Calculated properties

Compound, Space group, Theory, Result
H₉KLaW, P6̄m2, DFT-r2SCAN, frequency of the highest optical mode at q = 0 neglecting LO–TO splitting 1787 cm^-1; frequency of the lowest-lying optical mode 71 cm^-1; H vibrational wavenumber (in phase with its own images) 1176 cm^-1
F₆SnTl₂, P3̄m1, r2SCAN+rVV10, frequency of the highest optical mode at q = 0 neglecting LO–TO splitting 558 cm^-1; dominant Raman peak position (120–400 cm⁻¹ window) 214 cm^-1; Raman scattering efficiency of the strongest peak in the 120–400 cm⁻¹ range 24.6 10⁻⁹ per cm and steradian; differential Raman cross-section per unit volume summed over all non-LO lines between 120 and 400 cm⁻¹ 27.0 10⁻⁹ per cm and steradian; fraction of the full spectrum's integrated Raman intensity due to the strongest line from 120 to 400 cm⁻¹ 12 %
LaReH9, P-6m2, DFT-r2SCAN, frequency of the highest optical mode at q = 0 neglecting LO–TO splitting 1964 cm^-1; frequency of the lowest-lying optical mode 103 cm^-1; H vibrational wavenumber (in phase with its own images) 1237 cm^-1
alpha-SrCN2, Pnma, DFT-r2SCAN, frequency of the highest optical mode at q = 0 neglecting LO–TO splitting 2058 cm^-1; frequency of the most intense IR-active phonon from 1800 to 2500 cm⁻¹ 2055 cm^-1; IR intensity ratio I_max(1800–2500 cm⁻¹)/I_total(full spectrum) 59 %; IR intensity of the strongest mode between 1800 and 2500 cm⁻¹ 2085 km/mol per formula unit; volume-normalized sum of IR mode intensities from 1800 to 2500 cm⁻¹ 41.10 km/mol per Å³
Cl₆NaRbTe, P312, r2SCAN+rVV10, frequency of the highest optical mode at q = 0 neglecting LO–TO splitting 282 cm^-1; dominant Raman peak position (120–400 cm⁻¹ window) 282 cm^-1; Raman scattering efficiency of the strongest peak in the 120–400 cm⁻¹ range 284.4 10⁻⁹ per cm and steradian; differential Raman cross-section per unit volume summed over all non-LO lines between 120 and 400 cm⁻¹ 718.2 10⁻⁹ per cm and steradian; fraction of the full spectrum's integrated Raman intensity due to the strongest line from 120 to 400 cm⁻¹ 29 %
Li₄Tl, I4/m, DFT-r2SCAN, frequency of the highest optical mode at q = 0 neglecting LO–TO splitting 344 cm^-1; frequency of the lowest-lying optical mode 144 cm^-1; phonon ω_rms 242 cm^-1
SrBe3P3, P42mc, DFT-r2SCAN, frequency of the highest optical mode at q = 0 neglecting LO–TO splitting 628 cm^-1; frequency of the lowest-lying optical mode 28 cm^-1; Sr vibrational wavenumber (in phase with its own images) 78 cm^-1
H₃TaTi, Cmmm, DFT-r2SCAN, frequency of the highest optical mode at q = 0 neglecting LO–TO splitting 1434 cm^-1; frequency of the lowest-lying optical mode 141 cm^-1; H vibrational wavenumber (in phase with its own images) 1293 cm^-1